With HSE, we obtain for radium oxide (Fm-3m) a calculated energy gap of 3.12 eV.
Calculations on zinc blende beryllium selenide with HSE yield a calculated energy gap of 3.47 eV. As measured, it has a band gap of 4.0 eV.
With HSE, we obtain for MgNi7Sn4O16 (R-3m) a calculated energy gap of 2.44 eV.
With r2SCAN+rVV10, we obtain for ordered Ba0.2Sr0.8O (R-3m) a calculated energy gap of 3.39 eV.
With r2SCANh, we obtain for PdTi3Sn12O32 (Fmmm) a calculated energy gap of 2.90 eV.
With r2SCAN+rVV10, we obtain for Ge5O(AsO4)6 (R-3) a calculated energy gap of 3.62 eV.
With HSE, we obtain for GdVAs30Te16Se32 (Cm) a calculated energy gap of 1.03 eV.
Calculations on BaLaHfTaO4N2 (Cmc21) with HSE yield a calculated energy gap of 2.87 eV.
Calculations on CaGeAs (P4/nmm) with r2SCAN+rVV10 yield a calculated energy gap of 0.00 eV.
Calculations on Ca3Ag8BeV16O48 (P1) with r2SCANh yield a calculated energy gap of 2.67 eV.
With HSE, we obtain for boron monosulfide (P-3c1) a calculated energy gap of 3.29 eV. Experiment gives BS (rhombohedral (r-BS), R-3m) an optical gap of 3.1 eV (powder, absorption onset at 400 nm, p-type, UV-vis absorption).
Calculations on ordered In0.5Al0.5N (Pna2_1) with HSE yield a calculated energy gap of 2.78 eV. In the lab, In0.5Al0.5N (alloy, wurtzite, P63mc) shows an optical gap of 2.56 eV (film, sputtered on sapphire, degenerate n-type 10^20-10^21 cm-3, Burstein-Moss shifted).